Calculated properties

HISS predicts that the (001) surface of CoTeO3 (Pnma) (5.3 Å film) (remark: not the ground state) has a theoretical electronic band gap of 4.38 eV.
r²SCAN gives Cd_In (site 1 of 2) in Pt12PdIn3 (P4/mmm) (1 of 6 replaced) an a-axis length of 4.005 Å, a unit cell dimension c of 15.87 Å, a mean distance between the dopant and its 12 nearest neighbours of 2.837 Å and a change in average atomic volume of -0.131 %.
r2SCAN+D4 predicts that neutral O_i in Ca2Zn2In (P4/mbm) (30-atom cell, chemical potentials of the pure elements) (remark: doubtful: a label or description may not fit the structure that was computed) has an E_f of -3.79 eV.
GGA-PBEsol gives the (010) La5Ga2 surface (Ibam) (15.0-Å-thick slab) a surface energy σ of 1.00 J/m2.
r²SCAN gives Zr3PtNi2Zn3 (P-62m) a volume of 16.1 Å³ per atom.
MACE-MPA-0 (machine-learned potential) predicts that SrMgPdGe2 (I-4m2) has a c44 of 41.59 GPa, a Poisson's ratio (Voigt–Reuss–Hill average) of 0.260, a longitudinal sound velocity v_l (polycrystalline) of 4.326 km/s, a transverse wave speed c_T in a polycrystalline solid of 2.463 km/s and an elastic Debye temperature θ_D of 293.9 K.
r²SCAN gives the (11-20) AcCuF6 surface (R-3m) (3.6-Å-thick slab) an E_vac − E_CBM of 7.28 eV.
r²SCAN gives a neutral Zr interstitial in SnZr2MoS8 (C2/m) (24-atom cell) a maximum host-atom displacement of 0.199 Å.
HSE06 gives the (11-20) SrLaCu2As2 surface (P-3m1) (8.3-Å-thick slab) (remark: doubtful: it includes the strain energy of another functional's geometry) a surface energy σ of 1.05 J/m2.
GGA-PBEsol predicts that the (001) FeCoNi surface (Pnma) (7.4-Å-thick slab) has an E_vac − E_F of 4.23 eV.
r²SCAN gives neutral Ba_i in Ba2Rh (P42/mnm) (Ba-rich case, periodic cell with 24 atoms) an E_f of 0.39 eV.
GGA-PBEsol predicts that In4HgTe3 (P2/c) has an elastic Debye temperature θ_D of 136.9 K.